Simulation summary

Within HSE06 hybrid DFT, ScInW2O8 (#164) is found to have a strong-absorption onset (α = 10 μm⁻¹) of 5.469 eV, a power reflection coefficient at 589 nm of 9.061 %, a 589 nm refractive index of 1.861, an extinction coefficient at 589 nm of 0.000, a 193 nm refractive index of 2.417 and an extinction coefficient at 193 nm of 0.553. ScInCr2O8 (#164) was studied in HSE06 hybrid DFT, where its strong-absorption onset (α = 10 μm⁻¹) equals 3.275 eV, its power reflection coefficient at 589 nm equals 13.46 %, its 589 nm refractive index equals 2.159, its extinction coefficient at 589 nm equals 0.000, its 193 nm refractive index equals 2.124 and its extinction coefficient at 193 nm equals 1.226. Within rev-vdW-DF2, AlB3N2P2 (#8) is found to have a strong-absorption onset (α = 10 μm⁻¹) of 2.367 eV, a power reflection coefficient at 589 nm of 29.19 %, a 589 nm refractive index of 3.349, an extinction coefficient at 589 nm of 0.066, a 193 nm refractive index of 2.584 and an extinction coefficient at 193 nm of 1.781. CsKLi2TiSe4 (#3) was studied in r²SCANh, where its strong-absorption onset (α = 10 μm⁻¹) equals 3.460 eV, its power reflection coefficient at 589 nm equals 14.07 %, its 589 nm refractive index equals 2.200, its extinction coefficient at 589 nm equals 0.000, its 193 nm refractive index equals 1.845 and its extinction coefficient at 193 nm equals 1.176. Within MS-B86bl, kieserite-type H2NiSeO5 is found to have a strong-absorption onset (α = 10 μm⁻¹) of 4.227 eV, a power reflection coefficient at 589 nm of 10.49 %, a 589 nm refractive index of 1.958, an extinction coefficient at 589 nm of 0.000, a 193 nm refractive index of 1.930 and an extinction coefficient at 193 nm of 0.514. Within HSE12+SOC, Ba2SnSiS6 (#5) is found to have a strong-absorption onset (α = 10 μm⁻¹) of 4.290 eV, a power reflection coefficient at 589 nm of 14.53 %, a 589 nm refractive index of 2.232, an extinction coefficient at 589 nm of 0.000, a 193 nm refractive index of 2.727 and an extinction coefficient at 193 nm of 1.128. Te_Se in TiSn3S6Se2 (#166) (1 in 4) was studied in HLE17, where its strong-absorption onset (α = 10 μm⁻¹) equals 1.153 eV, its power reflection coefficient at 589 nm equals 30.64 %, its 589 nm refractive index equals 3.068, its extinction coefficient at 589 nm equals 1.071, its 193 nm refractive index equals 1.710 and its extinction coefficient at 193 nm equals 2.013. ordered MgSb0.5As1.5 (#36) was studied in sX-LDA, where its strong-absorption onset (α = 10 μm⁻¹) equals 1.385 eV, its power reflection coefficient at 589 nm equals 32.14 %, its 589 nm refractive index equals 3.149, its extinction coefficient at 589 nm equals 1.161, its 193 nm refractive index equals 1.643 and its extinction coefficient at 193 nm equals 2.137. Sr2Sc2Ag2TeSe5 (#8) was studied in r²SCANh, where its strong-absorption onset (α = 10 μm⁻¹) equals 2.834 eV, its power reflection coefficient at 589 nm equals 25.23 %, its 589 nm refractive index equals 3.017, its extinction coefficient at 589 nm equals 0.078, its 193 nm refractive index equals 2.134 and its extinction coefficient at 193 nm equals 1.606. Ga2AlIn3N6 (#1) was studied in evGW@r²SCAN, where its strong-absorption onset (α = 10 μm⁻¹) equals 3.026 eV, its power reflection coefficient at 589 nm equals 19.67 %, its 589 nm refractive index equals 2.541, its extinction coefficient at 589 nm equals 0.338, its 193 nm refractive index equals 2.585 and its extinction coefficient at 193 nm equals 1.063. andalusite-type Al2GeO5 was studied in r2SCAN meta-GGA, where its strong-absorption onset (α = 10 μm⁻¹) equals 6.176 eV, its power reflection coefficient at 589 nm equals 6.672 %, its 589 nm refractive index equals 1.696, its extinction coefficient at 589 nm equals 0.000 and its 193 nm refractive index equals 1.966. In2Ga3BAs6 (#6) was studied in PBEsol0, where its strong-absorption onset (α = 10 μm⁻¹) equals 2.714 eV, its power reflection coefficient at 589 nm equals 31.09 %, its 589 nm refractive index equals 3.516, its extinction coefficient at 589 nm equals 0.128, its 193 nm refractive index equals 2.073 and its extinction coefficient at 193 nm equals 3.006. Cs2Na4CuAgO4 (#65) was studied in DD-RSH-CAM, where its strong-absorption onset (α = 10 μm⁻¹) equals 5.607 eV, its power reflection coefficient at 589 nm equals 8.075 %, its 589 nm refractive index equals 1.794, its extinction coefficient at 589 nm equals 0.000, its 193 nm refractive index equals 2.406 and its extinction coefficient at 193 nm equals 0.531. Within HSE06 hybrid DFT, Al6As5N (#157) is found to have a strong-absorption onset (α = 10 μm⁻¹) of 3.409 eV, a power reflection coefficient at 589 nm of 26.43 %, a 589 nm refractive index of 3.116, an extinction coefficient at 589 nm of 0.025, a 193 nm refractive index of 1.917 and an extinction coefficient at 193 nm of 2.689. NaHS (Pmc21) was studied in TASK, where its strong-absorption onset (α = 10 μm⁻¹) equals 7.704 eV, its power reflection coefficient at 589 nm equals 4.252 %, its 589 nm refractive index equals 1.520, its extinction coefficient at 589 nm equals 0.000, its 193 nm refractive index equals 1.766 and its extinction coefficient at 193 nm equals 0.014. Within DFT (PBEsol), Cu substituting for Mo (site 1 of 2) in beta-MgMoO4 (C2/m) (1 in 4) is found to have a strong-absorption onset (α = 10 μm⁻¹) of 1.480 eV, a power reflection coefficient at 589 nm of 15.81 %, a 589 nm refractive index of 2.206, an extinction coefficient at 589 nm of 0.450, a 193 nm refractive index of 1.977 and an extinction coefficient at 193 nm of 0.840. Within r2SCAN meta-GGA, Ca2LaRuO6 (#148) is found to have a strong-absorption onset (α = 10 μm⁻¹) of 2.345 eV, a power reflection coefficient at 589 nm of 23.24 %, a 589 nm refractive index of 2.858, an extinction coefficient at 589 nm of 0.090, a 193 nm refractive index of 2.260 and an extinction coefficient at 193 nm of 1.036. Within r²SCAN50, Mg4CdBeS3Te3 (#8) is found to have a strong-absorption onset (α = 10 μm⁻¹) of 6.256 eV, a power reflection coefficient at 589 nm of 11.73 %, a 589 nm refractive index of 2.042, an extinction coefficient at 589 nm of 0.000, a 193 nm refractive index of 2.880 and an extinction coefficient at 193 nm of 0.199. Within r2SCAN meta-GGA, CdO (Pm-3n) is found to have a strong-absorption onset (α = 10 μm⁻¹) of 2.135 eV, a power reflection coefficient at 589 nm of 13.07 %, a 589 nm refractive index of 1.995, an extinction coefficient at 589 nm of 0.458, a 193 nm refractive index of 1.635 and an extinction coefficient at 193 nm of 0.521. When CdO (NaCl type, Fm-3m) is measured, the refractive index is 2.49 (average over various wavelengths). Within r2SCAN meta-GGA, hexagonal-diamond Ge (#194) is found to have a strong-absorption onset (α = 10 μm⁻¹) of 1.821 eV, a power reflection coefficient at 589 nm of 43.92 %, a 589 nm refractive index of 4.743, an extinction coefficient at 589 nm of 0.923, a 193 nm refractive index of 0.907 and an extinction coefficient at 193 nm of 2.677. When Ge (Fd-3m) is measured, the refractive index is 4.1 (approximate). Within HSE06 hybrid DFT, MgTeMoO6 (#18) is found to have a strong-absorption onset (α = 10 μm⁻¹) of 4.330 eV, a power reflection coefficient at 589 nm of 13.62 %, a 589 nm refractive index of 2.170, an extinction coefficient at 589 nm of 0.000, a 193 nm refractive index of 2.384 and an extinction coefficient at 193 nm of 0.714. Cs4RhO4 (#12) was studied in SCAN, where its strong-absorption onset (α = 10 μm⁻¹) equals 1.991 eV, its power reflection coefficient at 589 nm equals 22.71 %, its 589 nm refractive index equals 2.621, its extinction coefficient at 589 nm equals 0.674, its 193 nm refractive index equals 1.895 and its extinction coefficient at 193 nm equals 0.772. Ba2Y2AgAuTe6 (Amm2) was studied in HSE06 hybrid DFT, where its strong-absorption onset (α = 10 μm⁻¹) equals 2.833 eV, its power reflection coefficient at 589 nm equals 27.93 %, its 589 nm refractive index equals 3.240, its extinction coefficient at 589 nm equals 0.084, its 193 nm refractive index equals 1.706 and its extinction coefficient at 193 nm equals 1.921. Within rev-vdW-DF2, LaBiO2Br2 (P4mm) is found to have a strong-absorption onset (α = 10 μm⁻¹) of 3.473 eV, a power reflection coefficient at 589 nm of 21.46 %, a 589 nm refractive index of 2.726, an extinction coefficient at 589 nm of 0.000, a 193 nm refractive index of 1.748 and an extinction coefficient at 193 nm of 1.638.